{"compound": "a-ZrO2/a-Al2O3 stack", "system": "Al atom (bonded to 1 H at 1.71 Å and 5 O at 1.82 to 1.92 Å; bonded to the added H; 0.1 Å into the amorphous Al2O3 from the interface) at interstitial H (charge -1; 0.3 Å into the amorphous ZrO2 from the interface) in a stack", "method": "HSE06 hybrid DFT", "remark": "one small model of the interface", "intrinsic-atomic-orbital (IAO) charge of Al (ground state) [e]": 1.06}
{"compound": "a-HfO2/a-Al2O3 stack", "system": "Al atom (bonded to 6 O at 1.84 to 1.99 Å; at the interface) in a stack", "method": "HSE06 hybrid DFT", "remark": "one small model of the interface", "intrinsic-atomic-orbital (IAO) charge of Al (ground state) [e]": 1.19}
{"compound": "a-Al2O3 on SnO(001)", "system": "Al atom (bonded to 4 O at 1.70 to 1.86 Å; 1.6 Å into the amorphous Al2O3 from the interface) in a stack", "method": "HSE06 on HSE06+D3(BJ) geometries", "remark": "one small model of the interface", "intrinsic-atomic-orbital (IAO) charge of Al (ground state) [e]": 1.35}
{"compound": "a-Al2O3/a-InGaZnO4 stack", "system": "Al atom (bonded to 3 O at 1.74 to 1.80 Å and 1 N at 1.78 Å; bonded to the added N; 0.5 Å into the amorphous Al2O3 from the interface) at an O vacancy with added N (charge -1; 0.1 Å into the amorphous InGaZnO4 from the interface) in a stack", "method": "HSE06 hybrid DFT", "remark": "one small model of the interface; includes a wider rearrangement of the stack", "intrinsic-atomic-orbital (IAO) charge of Al (ground state) [e]": 1.23}